When the Mo_Ti defect in full-Heusler TiCo2Sn (25% Mo) is calculated with DFT (PBEsol), the unit-cell edge length a is 6.012 Å, the mean dopant–neighbour distance over the 8 closest atoms is 2.602 Å and the lattice volume change on a per-atom basis is 0.426 %.
When a (001)-oriented film of ZrNb2Mo2 (about 9 Å thick (on the ordered crystal's own axes), with Ta for the outermost Mo) is calculated with DFT (PBEsol), the electronic density of states near the Fermi level (within about 0.2 eV) is 1.195 states/eV per atom.
We ran MACE-MPA-0 (machine-learned potential) on L12 trinickel silicide and found that its G_Hill is 96.78 GPa, its Hill-averaged Young's modulus is 251.7 GPa, its elastic stiffness c11 is 292.1 GPa, its elastic stiffness c12 is 169.2 GPa, its elastic stiffness c44 is 131.2 GPa and its Hill-averaged Poisson ratio is 0.300. Experimentally, it has a Young's modulus of 139.3 GPa.
We ran PET-OMat-S (machine-learned potential) on ScIn2AlN4 (I-4) (remark: without LO-TO splitting) and found that its highest phonon wavenumber at q = 0 (without LO–TO splitting) is 631 cm⁻¹.
When the (110) surface plane of Ru3B (Cmcm) (5.3 Å film) is calculated with r2SCAN meta-GGA, the E_vac − E_F is 4.38 eV.
We ran r2SCAN meta-GGA on the V_Sb⁰ defect in La2Pt2SbP (P3m1) (24-atom cell) and found that its average outward relaxation of the first-neighbor shell around the defect is -0.967 Å and its maximum host-atom displacement Δr_max is 0.968 Å.
We ran HSE06 hybrid DFT on the S_Te⁰ defect (site 1 of 2) in Cd2STe (Cm) (32-atom cell) and found that its computed widest DOS gap near the Fermi level E_F is 1.281 eV and its computed HOMO-LUMO energy gap ΔE_HL is 1.281 eV.
When the Zn_Ga defect in Zr4GaSb (P4/mcc) (1 in 4) is calculated with r2SCAN meta-GGA, the unit-cell edge length a is 6.750 Å, the length of lattice vector c is 5.667 Å, the mean dopant–neighbour distance over the 10 closest atoms is 2.856 Å and the lattice volume change on a per-atom basis is -0.161 %.
When the Cl_S defect in uranium(IV) oxysulfide (P4/nmm) (1 in 8) is calculated with r2SCAN meta-GGA (remark: doubtful: it includes the strain energy of another functional's geometry), the substitutional energy is -0.19 eV.
When a (10-10) film of Pt3GeBi5 (about 11 Å thick (on the ordered crystal's own axes), with As for the outermost Bi) is calculated with TASK, the E_vac − E_F is 4.67 eV.
When the (11-20) surface plane of ScPtNiGa (P6_3mc) (10.4 Å film) is calculated with SOGGA, the electronic density of states near the Fermi level (within about 0.2 eV) is 0.609 states/eV per atom.
When Os5Ru4As6 (R3) is calculated with r2SCAN meta-GGA, the mass density is 13.00 g cm⁻³, the average distance from each atom to its closest neighbor is 2.431 Å, the unit-cell edge length a is 6.906 Å, the length of lattice vector c is 16.75 Å, the Ru–neighbour distance averaged over the 4 closest atoms is 2.402 Å and the Os–neighbour distance averaged over the 4 closest atoms is 2.534 Å.
When the Sb_Te defect (6-fold site) in BaZnTe2O7 (Ama2) (1 in 8) is calculated with HSE06 hybrid DFT (remark: doubtful: the moment doesn't fit the electron count, so bands are partly filled on this k-mesh), the computed widest DOS gap near the Fermi level E_F is 3.361 eV, the computed HOMO-LUMO energy gap ΔE_HL is 0.000 eV, the total magnetization of the cell is 0.500 μB and the maximum local spin moment is 0.075 μB.
When the Ga_In defect in alpha′-Ag3In (1 in 8) is calculated with BEEF-vdW, the substitutional energy is 0.14 eV.
When AlB3N4 (R3m) is calculated with AM05, the computed widest DOS gap near the Fermi level E_F is 2.853 eV and the computed HOMO-LUMO energy gap ΔE_HL is 2.853 eV.
We ran PET-OMAD-S (machine-learned potential) on the Zn_Ca⁰ defect in BaCaZnSb2 (Cmc2_1) (30-atom cell, from the pure elements) and found that its formation enthalpy is 2.58 eV.
We ran HSE06 hybrid DFT on the Bi_Si defect (site 6 of 7) in SiGe (P1) (1 in 14) (remark: doubtful: it includes the strain energy of another functional's geometry) and found that its substitutional energy is 1.68 eV.
When the (010) surface of YAlN2 (Pna21) (10.5 Å film) is calculated with HISS+SOC, the electron affinity χ is 1.36 eV.
We ran r2SCAN meta-GGA on the Bi_Cd⁰ defect (site 2 of 2) in CdBiSb (P1) (36-atom cell, from the pure elements) and found that its formation enthalpy is 0.22 eV.
We ran sX-LDA on GeAs2Te4 (R-3m) and found that its computed widest DOS gap near the Fermi level E_F is 0.439 eV and its computed HOMO-LUMO energy gap ΔE_HL is 0.439 eV.
We ran MS-PBEl on the He_i⁰ defect in Cr2Rh3 (I4/mmm) (25-atom cell) and found that its electronic density of states near the Fermi level (within about 0.4 eV) is 0.928 states/eV per atom.
When the (001) surface plane of dilithium peroxide (Pnma) (6.2 Å film) is calculated with SevenNet-l3i5 (machine-learned potential), the surface formation energy is 0.60 J/m2.
When the (001) surface of MgEr2 (I4/mmm) (6.6 Å film) is calculated with PBEsol+SOC, the E_vac − E_F is 2.96 eV.
We ran DFT (PBEsol) on the (11-20) surface plane of BaIrGa2 (R-3m) (8.6 Å film) and found that its surface formation energy is 1.06 J/m2.